When Ti$_2$CuAuSi$_2$(120) surface [No. 31] is calculated with r²SCAN, the work function is 4.60 eV.

When Zr$_5$W$_2$Ge$_2$C$_6$(0001) surface [No. 194] is calculated with r²SCAN, the work function is 5.66 eV.

We ran r²SCAN on the (100) surface of Pt3Al [P4/mbm] and found that its work function is 5.05 eV.

We ran r2SCAN+rVV10 on hafnium diantimonide(211) surface [No. 140] and found that its work function is 4.91 eV.

We ran r²SCAN on Ti$_5$Re$_3$OsPd(112) surface [No. 123] and found that its work function is 3.94 eV.

We ran r²SCAN on HfTa$_2$C$_3$(131) surface [No. 12] and found that its work function is 3.31 eV.

We ran r2SCAN+rVV10 on Ba$_4$BiSe$_3$(110) surface [No. 221] and found that its work function is 3.55 eV.

We ran r²SCAN on the (010) surface of TiTaVIr3Ge2Bi [Cm] and found that its work function is 4.34 eV.

We ran LDA on the (110) surface of Sc5Pd4Pt5ZnSn4 [I-4] and found that its work function is 4.22 eV.

We ran r²SCAN on the (10-10) surface of Lu2Co3Ga [P63/mmc] and found that its work function is 3.34 eV.

We ran r²SCAN on Hf$_4$GaGe(111) surface [No. 97] and found that its work function is 3.93 eV.

When Y$_2$CrB$_6$(010) surface [No. 55] is calculated with r²SCAN, the work function is 4.22 eV.